DFT results

compound, symmetry, system, theory, remark, result, measured
fluorite-type PtSn2, -, "neutral antisite tin on the platinum sublattice, supercell size: 24 atoms, chemical potential limit: Sn-rich", PET-OMat-S (machine-learned potential), -, defect formation energy 0.8 eV, -
hexagonal zinc telluride(10-10) slab, "P6_3mc, hexagonal", 3.7 Å thick film, DFT-PBEsol, -, electron affinity 3.5 eV, "ZnTe (cubic, F-43m): electron affinity = 3.53 eV (298 K)"
LaYO3, P-3m1, "(11-20) surface, 3.8 Å film", DFT-PBE, -, electron affinity 0.9 eV, -
A-type lutetia(0001) slab, -, 17.3 Å thick film, PET-OMat-S+D3(BJ) (machine-learned potential), -, surface energy 1.1 J/m², -
orthorhombic indium gallium nitride (InGaN2), "Pmc2_1, orthorhombic", -, DFT-PBEsol, -, energy of formation -0.3 eV per atom, -
monoclinic ZrSnSSe3, "Cm, monoclinic", "2D form, 2 layers thick", HSE06@PBE, doubtful, ionization potential 6.4 eV, -
ScTaS6, Pm, "neutral S vacancy (site 6 of 6), 32-atom cell", r2SCAN+D3(BJ), -, mean outward shift of the defect site's first shell of neighbours 0.106 Å; largest shift of a host atom 0.120 Å, -
tetragonal intermetallic MnFe3, "P4/mmm, tetragonal", "neutral antisite iron on the manganese sublattice, supercell size: 32 atoms, chemical potential limit: Fe-rich", PET-OMat-S (machine-learned potential), -, defect formation energy 0.1 eV, -